First-principles data

At the r2SCAN on HSE06 geometries level, F on the C site neighboring Sc on the Si site in 4H-SiC (4H polytype, charge -1, spin 1/2, on the hexagonal site of Si and the quasi-cubic site of C, about Cs symmetry, nucleus: Si with 4 C at 1.88 to 1.90 Å, 5.18 Å from the atom with the most spin, mean of 2 alike) (remark: the isotropic part lacks core polarization) shows an A_iso(²⁹Si) of -30.9 MHz and an anisotropic ²⁹Si hyperfine constant b (A∥ = a + 2b) of -2.24 MHz. According to DD-PBE0 on HSE06 geometries, Pt at a substitutional site neighboring Te at a substitutional site in Si-I (charge +1, spin 1/2, about Cs symmetry, nucleus: Si with 4 Si at 2.35 to 2.37 Å, 5.97 Å from the atom with the most spin, mean of 2 alike) (remark: the isotropic part lacks core polarization) has an A_iso(²⁹Si) of -17.8 MHz and an anisotropic ²⁹Si hyperfine constant b (A∥ = a + 2b) of -2.71 MHz.